r2SCAN meta-GGA predicts that Tl₂Cu₂MnS₄ (No. 12) has a site-resolved magnetic moment (Mn) of 3.72 μB. r2SCAN meta-GGA gives FePd5Pt2 (Pbam) a site-resolved magnetic moment (Fe) of 3.58 μB and a site-resolved magnetic moment (Pt) of 0.40 μB. r2SCAN meta-GGA gives Fr₂Rb₃F₆ (No. 12) a site-resolved magnetic moment (Fr) of 0.05 μB. r2SCAN meta-GGA predicts that Zr₂VMn₃ (No. 166) has a site-resolved magnetic moment (Zr) of -0.79 μB, a site-resolved magnetic moment (V) of -2.02 μB and a site-resolved magnetic moment (Mn) of 3.04 μB. r2SCAN+U predicts that Ag₂FeCrO₄ (No. 164) has a site-resolved magnetic moment (Cr) of 2.48 μB. r2SCAN meta-GGA gives SrBiPtO₆ (No. 149) a site-resolved magnetic moment (Pt) of 0.30 μB and a site-resolved magnetic moment (O) of 0.09 μB. r2SCAN meta-GGA gives Eu₃Si₂S₈ (No. 167) a site-resolved magnetic moment (Eu) of 6.46 μB. r2SCAN meta-GGA gives TaCrFe₄ (No. 164) a site-resolved magnetic moment (Ta) of -0.28 μB and a site-resolved magnetic moment (Cr) of -3.46 μB. r2SCAN meta-GGA gives La₃Ni₄Ga₄ (No. 217) a site-resolved magnetic moment (La) of 0.06 μB and a site-resolved magnetic moment (Ni) of 0.25 μB. r2SCAN meta-GGA gives Ba₂YbCmO₆ (No. 225) a site-resolved magnetic moment (Yb) of -0.98 μB, a magnetic moment per Cm site of 5.10 μB and a site-resolved magnetic moment (O) of -0.13 μB. r2SCAN+U+rVV10 gives TlMnVCl₆ (No. 5) a site-resolved magnetic moment (Mn) of 4.48 μB and a site-resolved magnetic moment (V) of 1.77 μB. r2SCAN meta-GGA predicts that Cu₂NpSb₂O₄Se₂ (No. 12) has a site-resolved magnetic moment (Np) of 2.67 μB. r2SCAN+rVV10 gives EuY2Se3 (P-3m1) a site-resolved magnetic moment (Eu) of 6.83 μB. r2SCAN+U+rVV10 predicts that CsCuCo2Cl8 (R-3) has a site-resolved magnetic moment (Cu) of -0.76 μB and a site-resolved magnetic moment (Co) of 2.48 μB. r2SCAN+rVV10 predicts that CsSrPuBr₆ (No. 163) has a site-resolved magnetic moment (Pu) of 4.80 μB. r2SCAN+U gives MgPuO₄ (No. 14) a site-resolved magnetic moment (Pu) of 1.95 μB.